DFT results

Q: What does HISS give for indium substituting for silicon with added hydrogen close to the interface between SiO$_2$ and Si(001) (in the silicon, 3.6 Å away from interface 1) (remark: one site in one model; shallow levels aren't counted)?
A: The charge state stable for all Fermi levels in the Si band gap is 0.00 e.

Task: estimate the HISS result for a Si dangling bond (backed by two Si and one O) with added H near the interface of HfO2/SiO2 on Si(001) (model 2) (0.6 Å inside the Si from interface 4, where its bottom (001) surface meets SiO$_2$) (remark: one site in one model; shallow levels aren't counted; a lower structure may be missing).
Answer: charge state stable for all Fermi levels in the Si band gap 0.00 e